Calculated properties

RbK2PuBr6 (space group P21/c)
functional: r2SCAN+U
⟨V_Bader⟩(Rb): 29.2 Å^3
⟨V_Bader⟩(K): 23.4 Å^3
⟨V_Bader⟩(Pu): 21.5 Å^3
⟨V_Bader⟩(Br): 45.5 Å^3

ScCr2Al4 (space group I4/mmm)
functional: DFT-r2SCAN
⟨V_Bader⟩(Sc): 12.1 Å^3
⟨V_Bader⟩(Cr): 15.5 Å^3
⟨V_Bader⟩(Al): 17.3 Å^3

La6PtO12 (space group R-3)
functional: DFT-r2SCAN
⟨V_Bader⟩(La): 19.0 Å^3
⟨V_Bader⟩(Pt): 12.0 Å^3
⟨V_Bader⟩(O): 15.0 Å^3

magnesium dodecahydrododecaborate (MgB12H12) (space group Cc)
functional: r2SCAN+rVV10
⟨V_Bader⟩(Mg): 6.1 Å^3
⟨V_Bader⟩(B): 6.6 Å^3
⟨V_Bader⟩(H): 9.9 Å^3